Simulation summary

[DFT-r2SCAN] diamond cubic Si (Fd-3m), Bi on Si's site next to interstitial Si, net spin 0 μB at charge +3 and 1 μB at charge +2 (remark: one charge is never the lowest (negative U); the pair isn't bound at some charges; the carrier changes its orbital on the way; such barriers missed their lab check, and real ones can be far lower): classical h⁺ capture barrier (CCD curve crossing, q_initial = +2) = 0.05 eV
[DFT-r2SCAN] antipolar o-HfO2 (Pbca) containing 6.25% Al and 6.25% Gd on a cation basis plus compensating V_O on 3.12% of the O sublattice, stress-free, one quasi-random Hf28Al2Gd2O62 cell (remark: not checked against measurements): smallest pseudocubic lattice constant = 5.033 Å, intermediate axis length of the pseudocubic unit cell = 5.069 Å, maximum pseudocubic lattice parameter = 5.214 Å
[DFT (LDA)] monolayer TiOI2 in the NbOI2 structure, in a form with no polar shift, on the polar form's lattice (remark: not checked against measurements; rough, as the gap is nearly or fully closed; the gap closes away from the polar form, so it's sensitive to the k-mesh): total energy with respect to the polar structure = 2.89 meV per 8-atom cell
[PBEsol ΔSCF on r²SCAN+rVV10 geometries] hydroxyl-covered hexagonal La2O3(0001) bearing 10.0 OH groups per square nanometer, C atom (in C2H5Al; bonded to 2 H, C and Al) of the adsorbed product of the step O-H* + O-AlEt2* → (O)2AlEt* + C2H6 (earlier: AlEt3 monomer binds at O-H and loses Et as C2H6), coverage 0.83 per nm² (remark: not checked against measurements; one of several forms of this termination; the surface is metastable, as it has a lower form; the product may have lower forms; a little less sure, as it converged slowly): XPS chemical shift of C 1s with respect to C bound to 2 H, C and Al in gaseous triethylaluminium = -2.10 eV
[rev-vdW-DF2] CoCl2* + SiCl3* → CoCl* + SiCl4* on CoSi2(110) (Co/Si termination) (remark: the saddle is only one stage's, and another may be higher; a much lower path may exist; DFT didn't follow the whole path): Co-Cl separation at the saddle point for the dissociating bond = 2.15 Å, Cl-Si bond length in the transition state (forming bond) = 2.84 Å, abs(ν_imag) at the TS, rigid slab = 41 cm^-1, net Bader charge on the adsorbate in the activated complex = -1.01 e, zero-point vibrational energy correction to the forward reaction barrier = -0.03 eV
[DFT-r2SCAN] amorphous In-Ga-Zn oxide (In:Ga:Zn = 3:1:2), O atom (of a hydroxyl; neighbours Zn at 2.07 Å (which has 4 O), Zn at 2.07 Å (4 O), In at 2.26 Å (6 O); H at 0.967 Å; 0.97 Å from the defect) at an O vacancy holding two H (charge +2; as one H on metal and a hydroxyl; the missing O was bonded to 4 In; nearest metals In at 2.1 Å, In at 2.3 Å, In at 2.3 Å, In at 2.6 Å and Ga at 3.5 Å) (remark: such values missed their lab check; a learned potential made the glass): nuclear quadrupole coupling constant C_Q of ¹⁷O = -6.45 MHz, η (EFG) = 0.47
[optB88-vdW//rev-vdW-DF2] atomic H adsorbed on Mo(110) precovered with 12.5 CO per nm², 1.12 nm² cell (remark: the same calculation in rev-vdW-DF2 missed its lab check on clean surfaces): E_form (ref. H2(g)) = -0.33 eV, change in adsorption energy relative to the clean surface (positive = weaker binding) = 0.35 eV
[BEEF-vdW on rev-vdW-DF2 geometries] clean (10-10) facet of AlN, ordered monolayer of the phosphonic acid C18H39O3P (R-PO(OH)2 → RPO3H* + H*, R = octadecyl, H* on a surface anion), 2.59 molecules per nm², 2 per cell (remark: not checked against measurements; protons moved, so the layer isn't quite the equation's product): SAM formation energy per molecule vs the unfunctionalized surface and gas-phase precursor (negative if exothermic) = -7.39 eV
[binary-encounter-Bethe (BEB) theory on G0W0 levels//ωB97X-D3(BJ)] gaseous SO2H2, name: dihydridodioxosulfur (remark: not checked against measurements): total EI cross section (200 eV) = 5.55 Å², total EI cross section (500 eV) = 3.42 Å², total EI cross section (1000 eV) = 2.11 Å²
[ωB97X-D3(BJ)] the gas-phase ligand exchange NiCl2 + Al(C2H5)3 → Ni(C2H5)Cl + Al(C2H5)2Cl: ΔS_rxn at 298 K and 1 bar = -1.2 J/(mol K), vibrational zero-point term in Δ_rH = 2.3 kJ mol⁻¹
[rev-vdW-DF2] the reaction H2O* → OH* + H* on Ru(0001) precovered with 2.9 CH2CHCH2 per nm², 1.02 nm² cell (remark: this method missed its lab check on clean surfaces' barriers): transition-state energy relative to the adsorbed reactant = 0.59 eV, E_a of the reverse step, with the products adsorbed apart as the reference = 1.18 eV
[HSE06+rVV10 on r²SCAN+rVV10 geometries] Re/1H-MoS2 free-standing monolayer with a four-S vacancy cluster made of two adjacent empty columns (one Re atom) (remark: the same calculation in r2SCAN+rVV10 missed its lab check): relative energy of the permeation transition state (reference: isolated atom) = -4.01 eV